## free-standing HfO2 slab (parent phase: polar orthorhombic Pca21, orientation: (111), cation layers: 3), bulk P ∥ c, clean slab
HSE06 on r²SCAN+rVV10 geometries results
remark: not checked against measurements; the k-mesh can miss a band edge
ionization energy I at the face with positive polarization charge: 6.69 eV
ionization energy (IE) at the face with negative polarization charge: 7.95 eV
EA (positive polar face): 1.87 eV
electron affinity of the negative polar surface: 3.13 eV
calculated VBM–CBM gap (counting any surface states): 4.8 eV

## a free-standing (011) film of 16 cation layers cut from monoclinic (P21/c) ZrO2, bare
one-shot HSE06 on r²SCAN+rVV10 orbitals and geometries results
remark: not checked against measurements; the k-mesh can miss a band edge
ionization energy averaged over both surfaces: 7.03 eV
EA (average of both surfaces): 1.69 eV
calculated VBM–CBM gap (counting any surface states): 5.3 eV

## antipolar Pbca Hf0.5Zr0.5O2 (100) slab in vacuum (6 cation layers), Miller indices referred to a 10.0 × 5.2 × 5.1 Å cell, alternating Hf and Zr planes, 1 O replaced by NH per 27 Å² cell on each surface
one-shot HSE06 on r²SCAN+rVV10 orbitals and geometries results
remark: this method missed its lab check; sensitive to the arrangement of H; the k-mesh can miss a band edge
ionisation energy I from bulk Ev (mean of top and bottom faces): 7.76 eV

## freestanding (101)-oriented rutile TiO2 (P42/mnm) film 6 cation layers thick, 2×1 cell, with 1 × (O replaced by 2 F) on each face per 50 Å² cell
r²SCAN+rVV10 results
remark: the same calculation in HSE06 missed its lab check; the k-mesh can miss a band edge
ionisation energy I from bulk Ev (mean of top and bottom faces): 7.65 eV